Computed values

[r²SCAN+rVV10] α-cristobalite SiO2(101) with 4.9 single silanols per nm², Cl atom (in Cl3H3MoN2; bonded to Mo; accepting 2 H bonds from O) of the adsorbed product of the step O-MoCl4* + N2H4 → O-MoCl3(NHNH2)* + HCl (earlier: MoCl5 binds at O-H and loses Cl as HCl), coverage 0.61 per nm² (remark: the product may have lower forms): internuclear distance of the chlorine-molybdenum bond = 2.43 angstrom, shortest H-bond length H···A (accepted from O) = 2.28 angstrom, z − z(top heavy atom of the adsorbate-free surface) = 1.9 angstrom
[r2SCAN] amorphous phase of In-Ga-Zn-O with 2:2:1 cation stoichiometry, Zn atom (bonded to 4 O; 2.69 Å from the defect) at interstitial H (charge -1; as a hydroxyl; nearest metals Zn at 2.2 Å, In at 2.5 Å, In at 2.6 Å, Ga at 2.7 Å and Zn at 2.7 Å) (remark: such values missed their lab check; a learned potential made the glass; metals trap two of the electrons, and in HSE06 such forms are almost never as stable as charge +1; includes a lasting rearrangement of the glass): ⁶⁷Zn quadrupolar coupling constant C_Q = 17.0 MHz, EFG asymmetry parameter η = 0.73
[r²SCAN+rVV10 on rescaled r²SCAN geometries] IrSi in Pnma, orthorhombic, N trapped at a vacancy of Ir (remark: not checked against measurements): log₁₀(N_vac/N_host) for a trapped N fraction of 0.5 at T = 100 °C = -24.2, log₁₀(N_vac/N_host) for a trapped N fraction of 0.5 at T = 400 °C = -13.6, log₁₀(N_vac/N_host) for a trapped N fraction of 0.5 at T = 800 °C = -8.7
[PBEsol + dilute-defect thermodynamics] Os2Al3 in I4/mmm, 0.2 at.% excess Os (remark: the same calculation in r2SCAN missed its lab check on diffusion in compounds; a lower path may exist; uses lower magnetic states in which it wasn't relaxed): effective activation energy for diffusion along c via the Al antisite-vacancy pair at 300 °C (formation + migration) = 7.91 eV, effective activation energy for diffusion along c via the Os antisite-vacancy pair at 300 °C (formation + migration) = 4.09 eV, effective activation energy for divacancy-mediated diffusion along the c axis at 300 °C (formation + migration) = 7.44 eV, effective activation energy of Al interstitial diffusion along the c axis at 300 °C (formation + migration) = 7.62 eV, effective activation energy of Os interstitial diffusion along the c axis at 300 °C (formation + migration) = 6.61 eV